First-principles data

formula  space group  theory  remark  ΔHf [eV per atom]  experiment
intermetallic BaMg2  P63/mmc  PBE+D3(BJ)  doubtful: the cell isn't fully relaxed  -0.1  formation enthalpy -6.4 kJ/mol (MgZn2 type (C14), 298 K)
HfSnO2 (hafnium tin oxide)  P321  PBEsol  -  -1.7  -